Computed values

r²SCAN gives ZrPd6Sb in P4/mmm a nearest neighbours (Pd–Pd) of 2.79 Å, a nearest neighbours (Zr–Pd) of 2.81 Å and a nearest neighbours (Pd–Sb) of 2.84 Å.

r²SCAN gives FePd4Cu3 in C2/m a nearest neighbours (Fe–Pd) of 2.59 Å and a nearest neighbours (Pd–Cu) of 2.59 Å.

r²SCAN+U gives SrCr3(BO3)4 in R32 a nearest neighbours (B–O) of 1.36 Å, a nearest neighbours (Cr–O) of 1.89 Å and a nearest neighbours (Sr–O) of 2.47 Å.

r²SCAN gives Ba6NiAg3 in P2_1/c a nearest neighbours (Ba–Ni) of 3.03 Å and a nearest neighbours (Ba–Ag) of 3.28 Å.

r²SCAN predicts that Sc6Cu2Al in Immm has a nearest neighbours (Cu–Cu) of 2.39 Å, a nearest neighbours (Sc–Cu) of 2.59 Å and a nearest neighbours (Sc–Al) of 2.86 Å.

r²SCAN+rVV10 predicts that Pb2GeI6 in R-3m has a nearest neighbours (Ge–I) of 3.05 Å and a nearest neighbours (Pb–I) of 3.22 Å.

r²SCAN+rVV10 predicts that Ba6Bi2PSe in P2_1/c has a nearest neighbours (Ba–P) of 3.11 Å, a nearest neighbours (Ba–Se) of 3.21 Å and a nearest neighbours (Ba–Bi) of 3.55 Å.

r²SCAN predicts that Sc6Cu7Zn16 in Fm-3m has a nearest neighbours (Cu–Zn) of 2.45 Å and a nearest neighbours (Sc–Zn) of 2.90 Å.

r²SCAN predicts that Ni15AlGe4 in P4/mmm has a nearest neighbours (Ni–Ge) of 2.49 Å, a nearest neighbours (Ni–Ni) of 2.49 Å and a nearest neighbours (Ni–Al) of 2.50 Å.

r²SCAN+rVV10 predicts that Te17Se12 in P1 has a nearest neighbours (Se–Se) of 2.39 Å, a nearest neighbours (Te–Se) of 2.47 Å and a nearest neighbours (Te–Te) of 2.73 Å.

r²SCAN gives Tl3NpBr2F6 in P-3m1 a nearest neighbours (Np–F) of 2.07 Å, a nearest neighbours (Tl–F) of 3.05 Å and a nearest neighbours (Tl–Br) of 3.31 Å.

r²SCAN gives Cu4GaSn in Cmcm a nearest neighbours (Cu–Cu) of 2.50 Å, a nearest neighbours (Cu–Ga) of 2.55 Å and a nearest neighbours (Cu–Sn) of 2.66 Å.

r²SCAN gives Sr2Pt4Al3Si in P-4m2 a nearest neighbours (Pt–Al) of 2.51 Å, a nearest neighbours (Pt–Si) of 2.51 Å and a nearest neighbours (Sr–Pt) of 3.32 Å.

r²SCAN predicts that Mg2FeB6 in Pbam has a nearest neighbours (B–B) of 1.68 Å, a nearest neighbours (Fe–B) of 2.18 Å and a nearest neighbours (Mg–B) of 2.39 Å.

r²SCAN+rVV10 gives KTlBr4 in Pnna a nearest neighbours (Tl–Br) of 2.59 Å and a nearest neighbours (K–Br) of 3.33 Å.

r²SCAN+rVV10 predicts that Ag2MgCl5 in C2/m has a nearest neighbours (Mg–Cl) of 2.45 Å and a nearest neighbours (Ag–Cl) of 2.51 Å.